Computed values

strained Si pseudomorphic on Si0.75Ge0.25(001), Si atom (bonded to 4 Si at 2.36 to 2.37 Å; 4.1 Å from the defect's centre; 0.7 Å into the Si from the interface) at interstitial H (charge +1; 1.3 Å into the Si from the interface) in a stack
functional: DFT-HSE06
remark: one small model of the interface
q_IAO(Si) in the ground state: 0.00 e

Zn2SnO4 (P4122) with 25% Ce substitution for Sn (3.1×10²¹ cm⁻³), regularly spaced neutral dopants, constrained to the pristine r2SCAN cell, no SO coupling
functional: DFT-r2SCAN
remark: not checked against measurements
doping-induced valence band edge shift (aligned at the host cores): 0.002 eV
Bloch spectral weight of the VB edge: 93 %
percentage contribution of cerium to the valence band maximum (VBM): 0.9 %
energy shift of the bottom of the conduction band on doping, with the cores of the host atoms lined up: 0.339 eV
fraction of spectral weight preserved at the conduction band edge: 74 %
Ce contribution to the conduction band minimum: 7.5 %